r²SCAN+rVV10 predicts that the band of the O-H stretch of weakly hydrogen-bonded OH bonded to two Hf (one mode per cell) at the reacting site after the step OH* + aniline → NHPh* + H2O on OH-covered monoclinic HfO₂(-111) (2.3 terminal OH nm⁻², 2.3 bridging OH nm⁻²) (A_cell = 1.3 nm²) (remark: such values missed their lab check in r2SCAN+rVV10; the product may have lower forms; rough for a hydrogen-bonded group) has an anharmonic wavenumber (Morse estimate) of 3374 cm-1.

r²SCAN+rVV10 gives the band of the O-H stretch of hydrogen-bonded OH bonded to Si (the higher in wavenumber of 2 such; one mode per cell) at the reacting site after the step O-H* + Hf(OMe)4 → O-Hf(OMe)3* + MeOH on α-cristobalite SiO2(101) with 4.9 single silanols per nm² (1.6 nm² cell) (remark: such values missed their lab check in r2SCAN+rVV10; the product may have lower forms; rough for a hydrogen-bonded group) an anharmonic wavenumber (Morse estimate) of 3102 cm-1.

r²SCAN+rVV10 gives the band of the N-H stretch of hydrogen-bonded NH bonded to two Si (2 modes per cell) at the reacting site after the step N-H* + SiMe2(NMe2)2 → N-SiMe(NMe2)2* + CH4 on NH₂/NH-terminated β-Si₃N₄(0001) (6.0 NH₂ nm⁻², 6.0 NH nm⁻²) (A_cell = 1.5 nm²) (remark: such values missed their lab check in r2SCAN+rVV10; the product may have lower forms; rough for a hydrogen-bonded group) an anharmonic wavenumber (Morse estimate) of 3147 cm-1.